At the r2SCAN+rVV10 level, Sn(NMe2)4 adsorbed on Ir(111), with a quarter layer of O in fcc hollows (2×2) (coverage 0.98 per nm², intact) (remark: not checked against measurements; partly dissociated, with a bond stretched by over 18%) shows an adsorption energy (negative if bound) of -3.60 eV.

According to B3LYP-D4/C-PCM, ethylenediamine-assisted hydrolysis of the Si–N bond in the silicon nitride cluster model Si(NHSiH₃)₂F-NHSiH₃ in aqueous solution (with 3 extra explicit water molecules and 1 M etchant, via an associative route) (remark: this method missed its lab check; ωB97M-V's Si-N barriers are far below those from measured etch rates) has a Gibbs energy rise at 25 °C (between the two points that set ωB97M-V's barrier) of 53.3 kJ/mol.

At the r2SCAN-D4//ωB97X-D3(BJ) level, the gas-phase ion-pair formation e⁻ + (SiMe2O)3 → C6H17O3Si3⁺ (SMILES [CH2][Si]1(C)O[Si](C)(C)O[Si](C)(C)O1) (rearranged) + H⁻ + e⁻ (parent molecule: hexamethylcyclotrisiloxane) (remark: not checked against measurements) shows a thermochemical threshold energy at 0 K of 9.71 eV.

According to r2SCAN meta-GGA, the C11b MoSi2(110) / CsCl-type RhAl(110) junction (bottom-up sequence, lattice matching 8:11 (surface cells), largest strain 2.2%, in-plane rotation of close-packed rows 13° per successive crystal) (remark: an idealized interface) has a net Bader charge per area of the lower MoSi2 of -0.8 e/nm² and a net Bader charge per area of the upper RhAl of 0.8 e/nm².

According to PBEsol + Boltzmann transport with a constant mean free path, Ni4Au2Si7 (C2/m) (r2SCAN structure, axes b < c < a) (remark: not checked against measurements) has a transverse orbital magnetoresistance Δρ/ρ (averaged over three axes, with field times mean free path at 100 T nm) of 1.7 %, a transverse orbital magnetoresistance Δρ/ρ (averaged over three axes, with field times mean free path at 1000 T nm) of 42 %, a longitudinal orbital magnetoresistance Δρ/ρ (averaged over three axes, with field times mean free path at 100 T nm) of 0.96 % and a longitudinal orbital magnetoresistance Δρ/ρ (averaged over three axes, with field times mean free path at 1000 T nm) of 20 %.

According to RPBE + defect scattering theory, Pd_Si in CoSi (No. 198) (remark: not checked against measurements; only the initial slope, as a whole at.% may add far less; may not be converged with the cell's size; it's magnetic in only some functionals) has a residual resistivity in the dilute limit of 614 μΩ cm per at.%.

According to RPBE ΔSCF on r2SCAN+rVV10 geometries, a surface Ru atom (bonded to 9 Ru, and to Cl of the adsorbate; level with the adsorbate-free surface's top heavy atom; one of 8 alike) beside the adsorbed product of the step TiCl2* → TiCl* + Cl* (earlier: TiCl4 dissociates at its bond to Cl, then the fragment gives Cl to the face) on clean Ru(0001) surface (adsorbate coverage of 0.99 per nm²) (remark: its lab check passed, but had no case like this; the product may have lower forms) has a core-level Ru 3d5/2 binding energy (from the Fermi level, calibrated to one measured line) of 279.76 eV and a core-level Ru 3d5/2 binding-energy shift (relative to the substrate's own line) of -0.23 eV.

According to r2SCAN+rVV10, the etch step *Mo + *OH + HCl(g) → *Mo-Cl + H2O(g) (HCl turning OH into H2O; once the site has reacted with 1 HCl) on Mo(110), with half a layer of O in threefold hollows (2×1) (1.12 nm² surface cell) has a length of the new Mo-Cl bond in the product of 2.47 Å.

At the r2SCAN meta-GGA level, an O atom (bonded to 3 In; 2.86 Å from the defect) at an O vacancy (charge +2; the missing O was bonded to 3 In and 1 Ga; nearest metals In at 2.1 Å, In at 2.5 Å, In at 2.5 Å, Ga at 2.8 Å and Ga at 3.7 Å) in a-In–Ga–Zn–O with cation ratio In:Ga:Zn = 3:2:1 (remark: not checked against measurements; a learned potential made the glass; without the cell's charged background, about 0.2 eV higher per unit of positive charge; with the core hole its sign may differ) shows an initial-state O 1s binding-energy shift (relative to its element's mean in the defect-free film) of -0.22 eV and an initial-state O 1s binding-energy shift (relative to the same atom without the defect) of 0.09 eV.

According to optB88-vdW//r2SCAN+rVV10, the reaction HfCl4 → HfCl3* + Cl* at a full inhibitor layer of butanethiol (bound by BuSH → C4H9S* + ½ H2; 6.1 per nm²) on clean Co(0001) surface (1.47 nm² supercell) (remark: not checked against measurements; an inhibitor lifts off the surface, over an unknown barrier; from a constrained structure, not a true saddle; includes a rearrangement of the surface) has a transition-state energy (relative to the separated reactants) of 1.97 eV, an activation barrier (from the adsorbed state) of 2.37 eV and a shift of the transition-state energy by the inhibitor (inhibited less uninhibited surface, each at its best site) of 3.72 eV.

According to HSE06 + Boltzmann transport with a constant mean free path, LaCuGe2 (Cmcm) (r2SCAN structure, axes c < a < b) (remark: the same calculation in r2SCAN missed its lab check; the mean Hall coefficient's sign depends on the scattering that is assumed; so anisotropic that a polycrystal's value can lie far from the mean) has an apparent carrier density from the size of the mean Hall coefficient at 295 K of 8.42 ×10²² cm⁻³ and a Hall mobility at 295 K per nm of mean free path of 0.285 cm²/(V s).

At the HSE06 (partly with r2SCAN force constants) + T-matrix and Boltzmann transport level, Hᵢ in diamond (C) (1 × 10²⁰ cm⁻³ neutral defects, each with 1 unpaired spin) (remark: the same calculation in r2SCAN missed its lab check; leaves out scattering by the defect's spin or reorientation; from a small supercell, whose images affect the defect strongly) shows a mean phonon-defect scattering rate (4 THz) of 0.062 ns⁻¹, a mean phonon-defect scattering rate (6 THz) of 0.34 ns⁻¹, a mean phonon-defect scattering rate (8 THz) of 1.2 ns⁻¹, a mean phonon-defect scattering rate (12 THz) of 10 ns⁻¹, a mean phonon-defect scattering rate (16 THz) of 87 ns⁻¹ and a mean phonon-defect scattering rate (24 THz) of 68 ns⁻¹.